DFT results

## As₄Te₄ in P2₁/c, monoclinic
r2SCAN results
computed min. direct gap: 0.95 eV